compound, space group, case, functional, density of states within about 0.2 eV of the Fermi level [states/eV per atom]
AlRu4Ta2Ti, R-3m, "(11-20) slab, 8.7 Å thick film", r2SCAN+SOC, 0.545
AuV, P21/m, "(010) slab, 5.5 Å thick film", r2SCAN+SOC, 0.786
Al5Co6Ti, Cmmm, "(010) slab, 18.1 Å thick film", HSE12, 0.201
Cu6La2Sr, -, "film, in (10-10) orientation,, thickness ≈ 13 Å, indexed as {11-20} in the underlying hexagonal cell, Ni substituted for the outermost Cu", r²SCAN, 0.434
CrRu2Zn, P4/mmm, "(110) surface, 8.1 Å film", HSE, 0.495
RuMgAs, P-62m, "(10-10) slab, 5.8 Å thick film", HSE12, 0.295
Mo3Nb2Ta, P4/mmm, "(110) slab, 4.5 Å thick film", HSE, 0.901
CuBaSe2, -, "film, in (001) orientation,, ≈9-Å-thick layer with the outermost Se substituted by S, indices in the ordered crystal's lattice basis", GGA-PBEsol, 0.401